1. hexagonal lanthana [P3̄m1], Cu-for-La substitution, charge -1, spin 1/2, about Cs symmetry, nucleus: La with 7 O at 2.33 to 2.95 Å, 4.01 Å from the atom with the most spin: r2SCAN on HSE06 geometries N↑ − N↓ in the atom's Voronoi cell 0.004 electrons
2. molybdenum disilicide (MoSi₂) [P6₂22], C40 structure, uniaxial tension along [21̄1̄0], all other stress components relaxed: DFT (PBEsol) (remark: not checked against measurements; treated as a metal, though r2SCAN gives it a small gap) ε_eng at peak tensile stress 17.5 %
3. ruthenium aluminide (RuAl) [Pm3̄m], I interstitial defect, ground-state site, kick-out geometry with I on the Al site, I neighbors: 8 Ru and 5 Al, matrix Al shifted off-lattice: DFT (r2SCAN) QTAIM atomic charge q(I) 0.12 e, I Bader volume 16.2 Å3
4. α-Al₂O₃ with a hydroxylated (11̄02) facet carrying terminal OH at 4.1 nm⁻² and bridged OH at 4.1 nm⁻², surface Al atom (bonded to 5 O, and to O of the adsorbate; 1.7 Å below the adsorbate-free surface's top heavy atom) beside intact adsorbed MeOH, surface coverage 0.82 nm⁻²: HSE06 ΔSCF on r2SCAN+rVV10 geometries (remark: its calibration, in a metal, may not carry over) Al 2p3/2 core ionization energy (relative to the vacuum level of the surface with no adsorbate, calibrated using one experimental peak) 79.15 eV
5. bare cubic TaN(100), distorted, surface Ta atom (bonded to 5 N, and to O of the adsorbate; 0.6 Å below the adsorbate-free surface's top heavy atom; one of 3 alike) beside intact adsorbed Si(OEt)4, coverage 0.65 per nm²: r2SCAN ΔSCF on r2SCAN+rVV10 geometries (remark: its lab check passed, but had no case like this; the thin slab distorts; the surface is metastable, as it has a lower form; the slab is probably too thin, so it may be 0.4 eV off; its calibration, in a metal, may not carry over) Ta 4f7/2 binding energy (referenced to the Fermi level, calibrated to one measured line) 23.97 eV
6. InGaZnO₄ in a low-density amorphous state at 5.24 g/cm³, O atom (bonded to 2 In, 1 Ga and 1 Zn; 2.65 Å from the defect) at an O vacancy with one H 2.5 Å away (charge -1; as H on metal; the missing O was bonded to 2 In and 2 Zn; the metals nearest to the vacant site are In at 1.7 Å, Zn at 1.8 Å, In at 2.1 Å, Zn at 2.3 Å and Ga at 3.4 Å): HSE06 on r2SCAN geometries (remark: such values missed their lab check; a learned potential made the glass; it may ionize in a larger cell; metals trap two of the electrons, and in HSE06 such forms are almost never as stable as charge +1; the sign means little, as η is near 1) ¹⁷O QCC (C_Q) -2.14 MHz
7. the reaction SiCl2* → SiCl* + Cl* on Si-terminated Mo3Si(110) precovered with 14.8 N per nm², 1.35 nm² cell: rev-vdW-DF2 (remark: this method missed its lab check on clean surfaces' barriers; the surface itself rearranges; the layer has a lower arrangement that the search missed; may include a further rebuilding of the surface) E_TS − E_IS, with the adsorbed reactant as initial state 0.69 eV
8. amorphous SiO₂ structure of typical density obtained via bond-switching moves, one Cl2 molecule, at one cell's bottleneck, in a ring of 8 Si and 8 O atoms, centred 2.34 Å from the nearest atom of the undisturbed glass, closest contact Cl to O 2.75 Å: rev-vdW-DF2 on r2SCAN+rVV10 geometries (remark: not checked against measurements; the glass is a bond-switching model) activation energy for permeation, from the gas phase to the top of the easiest path through the glass 0.69 eV, diffusion barrier (highest point on the lowest-barrier path through the glass, relative to the lowest-energy site) 1.11 eV
9. an extra Ni atom in organosilicate glass (SiCOH) with two methyl groups to three Si, charge 0, mean over cells: DFT (r2SCAN) (remark: the glass is a bond-switching model; a saddle is unconfirmed) q_Bader(Ni) at the migration saddle 0.22 e, deformation energy of the glass at the diffusion transition state 0.47 eV
10. elementary step Si₂Cl₆(ads) → SiCl₂SiCl₃(ads) + Cl(ads) on PF₃-precovered (1.9 nm⁻²) δ-Ni₂Si(100) with Ni termination, indexed in the b < a < c setting, surface cell area 1.05 nm²: harmonic transition-state theory on rev-vdW-DF2 (remark: this method missed its lab check on clean surfaces' barriers; may be too fast, as any rise to the separated fragments isn't counted) log₁₀ of the forward rate constant k_f (s⁻¹) at 200 °C 8.4, log₁₀ of the forward rate constant k_f (s⁻¹) at 300 °C 9.1, log₁₀ of the forward rate constant k_f (s⁻¹) at 400 °C 9.5
11. amorphous In-Ga-Zn oxide (In:Ga:Zn = 1:4:1), H on metal at an O vacancy holding one H (charge +1): HSE06 on r2SCAN geometries (remark: such values missed their lab check, which had only other elements; a learned potential made the glass; some sites include a lasting rearrangement of the glass) arithmetic mean of the ²H C_Q magnitudes at 24 sites 0.075 MHz, min. absolute ²H QCC (C_Q, 24 sites) 0.040 MHz, largest absolute ²H quadrupole coupling constant C_Q among 24 sites 0.113 MHz, 1σ variation over 24 sites in the unsigned ²H NMR quadrupolar coupling C_Q 0.014 MHz, ⟨abs(C_Q)⟩ of ²H over 6 sites bonded to 1 Ga 0.073 MHz, ⟨abs(C_Q)⟩ of ²H over 10 sites bonded to 2 Ga 0.079 MHz
12. a 6-atom In cluster on bare Ge(100), with buckled dimers (p(2×2)), lowest flat-lying form: r2SCAN+rVV10 (remark: the flat form isn't level) minimum In–In distance within the cluster 2.94 angstrom, shortest distance to a surface Ge atom 2.73 angstrom, q_B(cluster) 1.58 e, total Hirshfeld spin moment of the cluster 0.0 Bohr magnetons, cluster–substrate binding energy excluding the relaxation of the detached cluster (positive = bound) 10.03 eV
13. aminated (001)-oriented monoclinic HfO₂ with surface densities of 3.8 nm⁻² for bridging NH₂ and 3.8 nm⁻² for bridging OH, C atom (in C6O6W; bonded to O and W, and to N of the surface) of reacted W(CO)6 (turned into C6H2NO6W (with NH2 from the slab, on Hf)), surface coverage 0.95 nm⁻²: r2SCAN on r2SCAN+rVV10 geometries (remark: the surface is metastable, as it has a lower form; other products may be lower) ground-state partial charge on C from Bader analysis 1.07 e
14. N vacancy plus O close to the interface between SiO₂ and a polar face of GaN, 5.9 Å from the SiO₂/N-face GaN(0001̄) interface (interface 2), on the GaN side: hybrid DFT (HSE06) (remark: one site in one model; shallow levels aren't counted) equilibrium defect charge state across the full band gap of GaN 1 e
15. monoclinic zirconium dioxide [P2₁/c], Y-for-Zr substitution next to a Hf-for-Zr substitution, charge +1, spin 1, about C1 symmetry, nucleus: O with 3 Zr at 2.07 to 2.17 Å, 2.67 Å from the atom with the most spin: PBEsol on HSE06 geometries isotropic hyperfine interaction with the oxygen-17 nucleus -3.47 MHz, uniaxial hyperfine constant b of the oxygen-17 nucleus (A∥ = a + 2b) -7.08 MHz, e²qQ/h for ¹⁷O 1.06 MHz, N↑ − N↓ in the atom's Voronoi cell 0.092 electrons
16. clean Pd(111), reacted NF3 (split into F2N (on Pd) and F (on Pd)), surface coverage 0.95 nm⁻²: r2SCAN on r2SCAN+rVV10 geometries (remark: other products may be lower) Φ (with adsorbate) 5.74 eV
17. anatase TiO2 [I41/amd], Co on Ti's site, net spin 2 μB at charge +1 and 1 μB at charge 0: HISS (remark: the same atoms are lower as another defect; a lower electronic state was found; from an extrapolated curve; such barriers missed their lab check, and real ones can be far lower) classical electron-capture energy barrier from the crossing of the configuration-coordinate curves, initial charge +1 0.58 eV
18. gas-phase dissociative ionization e⁻ + VCp(OH) → VCp⁺ + OH + 2 e⁻: CCSD(T)//ωB97X-D3(BJ) (remark: not checked against measurements) thermochemical threshold at 0 K 11.24 eV
19. 4H-silicon carbide, F interstitial defect next to the Si vacancy, Si(h) site, total magnetization 0 μ_B (q = +1) and 1 μ_B (q = 0): DFT (r2SCAN) (remark: the same atoms are lower as another defect; the spin is unsure; such energies were too low in their lab check) vertical PL energy, conduction band electron captured by the defect at q = +1 2.37 eV, vertical optical ionization energy, hole to the valence band, initial charge state +1 0.23 eV
20. first-order saddle point on the gas-phase protolysis pathway from Nb(CH₃)₃Cl₂ + CH₃OH to Nb(CH₃O)(CH₃)₂Cl₂ + CH₄, on the singlet surface: ωB97X-D3(BJ) length of the forming H–C bond 1.46 angstrom, Mayer bond order of the developing hydrogen–carbon bond 0.35
21. β-gallium(III) oxide, Si-for-Ga substitution next to a Ca-for-Ga substitution, charge +1, spin 1/2, on the Ga site with 4 O at a mean 1.84 Å and the Ga site with 6 O at a mean 2.00 Å, about C1 symmetry, nucleus: Si with 4 O at 1.62 to 1.66 Å, part of the defect, 4.82 Å from the atom with the most spin: PBEsol on HSE06 geometries N↑ − N↓ in the atom's Voronoi cell 0.000 electrons
22. AlN glass, reaction Al-N + CH3OH → Al-OCH3 + H-N of one molecule with one Al-N bond, at one 1.9 Å bond picked for a low transition state, with the attacked Al bonded to 4 N, and the leaving N to 5 Al at angles of 85°, 96°, 104° and 133° to the bond, at the transition state: r2SCAN+rVV10 (remark: a learned potential made the glass; other bonds change too; the attacked bond doesn't fully break) Bader atomic charge Q of the attacked aluminum centre 2.41 e, leaving N Bader charge -2.34 e, Bader charge of the molecule-derived O -1.33 e, Bader charge of the transferred hydrogen 0.54 e
23. shorted capacitor of wurtzite Al0.67Sc0.33N (0001) on Pt(111) and under Ti(0001), 8 cation planes thick, ordered alloy with zigzag chains of the rarer cation, fcc Pt and hcp Ti strained to fit the film, single domain, polarized toward the top interface, at the interface that the polarization points away from: r2SCAN+rVV10 (remark: not checked against measurements; an electrode reconstructed; an interface reacted) areal density of N(film)–Pt(electrode) contacts 10.9 per nm², smallest interatomic separation between film-side N and electrode-side Pt 2.10 angstrom, mean interfacial bond length between film N and electrode Pt 2.13 angstrom, areal density of Sc(film)–Pt(electrode) contacts 14.5 per nm², smallest interatomic separation between film-side Sc and electrode-side Pt 2.65 angstrom, mean interfacial bond length between film Sc and electrode Pt 3.30 angstrom
24. gaseous ZnC7H14O2 in the saturated vapor over solid Zn4(C5H9O2)4(Et)4 (C5H9O2 has SMILES [O-]CC1CCCO1), molecular crystal, space group I41/a, Z = 2 in the primitive cell: r2SCAN+rVV10//rev-vdW-DF2 (remark: the same calculation in rev-vdW-DF2 missed its lab check on differences between like compounds; melting and decomposition are ignored) mole fraction at T(P_vap = 1 Torr) 0.65
25. acetylacetone (enol) adsorbed on fluorinated rutile GeO2(110), with 5.6 terminal F and 5.6 bridging F per nm², coverage 0.93 per nm², intact: r2SCAN+rVV10 (remark: the gap nearly closes, so it's sensitive to the cell and method) shortest adsorbate-surface H(ads)···F(surf) contact (non-bonded) 2.36 angstrom
26. gas-phase ligand-exchange reaction NbBr₅ + SiH₂I₂ → NbBr₄I + SiH₂BrI: r2SCAN-D4//ωB97X-D3(BJ) (remark: not checked against measurements) reaction enthalpy ΔH_r (298 K) -0.6 kJ mol⁻¹
27. one additional N atom incorporated in an amorphous Ru₇₂B₂₈ matrix, mean across simulation boxes, uncorrected for zero-point motion: DFT (r2SCAN) (remark: not checked against measurements; an unconverged hop may be higher; for H in metallic glasses such barriers are mostly above the measured ones; a learned potential made the glass) E_a for permeation from N₂(g) per atom 1.95 eV
28. 3R-molybdenum disulphide [R3m], Sr-for-Mo substitution: DD-RSH-CAM (0/-) thermodynamic transition level above the valence band edge 0.07 eV, (0/-) thermodynamic transition level below the conduction band edge 1.25 eV, (-/2-) thermodynamic transition level above the valence band edge 0.65 eV, (-/2-) thermodynamic transition level below the conduction band edge 0.67 eV
29. an O dangling bond (backed by one Al and one H) with added H near the interface of amorphous Al2O3 on monolayer WSe2, 1.9 Å into the amorphous Al2O3 from interface 2: r2SCAN+rVV10 (remark: one site in one model; includes a wider rearrangement of the stack; a lower structure may be missing; not checked against measurements) passivation energy relative to molecular H₂, E_F at mid-gap of single-layer WSe₂, negative when exothermic -0.55 eV
30. SiH₂Cl₂* → SiHCl₂* + H* step on CsCl-type RuSi(110) with Ru/Si termination and a tmm precoverage of 2.1 nm⁻², 0.97 nm² cell, tmm: trimethylenemethane: r2SCAN+rVV10//rev-vdW-DF2 (remark: not checked against measurements; the surface itself rearranges; the layer rearranges into a higher form than its reference, and a lower one may exist; an adsorbed state may be short-lived; it may split as it lands) Δ_rE for separately adsorbed species -0.56 eV
31. Si₃N₄/GaN stack with interfaces on the polar GaN faces, Ga atom (bonded to 4 N at 1.84 to 2.03 Å; 1.8 Å from the defect's centre; 1.3 Å into the GaN from the interface at the N face (000-1) of GaN) at an N dangling bond (backed by three Ga) (charge -1; 0.8 Å into the GaN from the interface at the N face (000-1) of GaN) in a stack: r2SCAN ΔSCF on HSE06 geometries (remark: atoms' shifts narrowly missed their lab check; one small model of the interface) Ga 2p core-level shift relative to the mean binding energy inside defect-free GaN -0.42 eV
32. SiFN(CH₃)₂* dissociation to SiN(CH₃)₂* and F* on C54-phase TiSi₂(131) with mixed Si/Ti termination (indexed with a < b < c): r2SCAN+rVV10//rev-vdW-DF2 (remark: the same calculation in rev-vdW-DF2 missed its lab check) E_TS − E_IS, with the adsorbed reactant as initial state 0.16 eV